Formula & Space group & System & expt. & Method & HSE06 Curie temperature by total-energy mapping [K] \\
\hline
pyrochlore Lu2V2O7 & Fd-3m & transition: Curie & Curie temperature 74 K (pyrochlore) & HSE06 fit to orders, Monte Carlo & 36 \\
Lu2NiMnO6 & P21/c & couplings: orders-hse06, transition: Curie, tesla: 5 & Curie temperature 45 K & HSE06 fit to orders, Monte Carlo & 75 \\
MgCr2Te4 & Fd-3m & transition: Curie & - & HSE06 fit to orders, Monte Carlo & 140 \\
CrVO4 & P41 & couplings: orders-hse06, transition: Curie, tesla: 5 & - & HSE06 fit to orders, Monte Carlo & 17 \\
Zn9Be2Mn2As2Te10 & P-4m2 & transition: Curie & - & HSE06 fit to orders, Monte Carlo & 275 \\
Fe2AlVO6 & R3 & transition: Curie & - & HSE06 fit to orders, Monte Carlo & 333 \\
Cu2ZnO4 & Fd-3m & transition: Curie & - & HSE06 fit to orders, Monte Carlo & 178 \\
Gd4MgMnCr2O12 & P-1 & couplings: orders-hse06, transition: Curie, tesla: 5 & - & HSE06 fit to orders, Monte Carlo & 32 \\
AgInCr4Se8 & F-43m & - & Ag0.5In0.5Cr2Se4 (alloy): Curie temperature 50 K & HSE06 fit to orders, Monte Carlo & 173 \\
Cd3IrO6 & R-3 & transition: Curie & - & HSE06 fit to orders, Monte Carlo & 95 \\
CrV3O8 & P-1 & transition: Curie & - & HSE06 fit to orders, Monte Carlo & 62 \\
GdCuCr4S8 & F-43m & - & - & HSE06 fit to orders, Monte Carlo & 133 \\